First-principles data

Mg2HgZnTe4(11-20) slab (space group No. 160), 6.9 Å film
functional: PBE
EA: 3.77 eV

Ru3RhAl4 (space group Im-3m), neutral Al vacancy, 32-atom cell
functional: rSCAN
DOS near E_F (about ±0.4 eV): 0.700 states/eV per atom

ZrSi5N8 (space group No. 82), vanadium incorporated on the silicon sublattice (site 1 of 2), 1 in 10
functional: mBJ
remark: doubtful
net spin magnetisation per cell: 1 μB

baddeleyite (zirconia), (010)-oriented surface, 10.4 Å film
functional: rigid-ion Morse (force field)
surface energy: 3.88 J/m^2
experiment: ZrO2 (monoclinic, P21/c): mean surface energy = 3.4 J/m² (surface enthalpy, anhydrous surface, averaged over facets, calorimetry on nanoparticles)